First-principles data

1. adsorbate-free Mo (110) facet, surface Mo atom (bonded to 10 Mo, and to Si of the adsorbate; level with the adsorbate-free surface's top heavy atom; one of 4 alike) beside reacted SiCl2 (split into Si (on Mo) and 2 × Cl (on Mo)), adsorbate coverage of 0.89 per nm²: r²SCAN+rVV10 (remark: other products may be lower) shortest bond length Mo-Mo 2.64 Å, longest bond length Mo-Mo 3.30 Å, bond length Mo-Si (to the adsorbate) 2.43 Å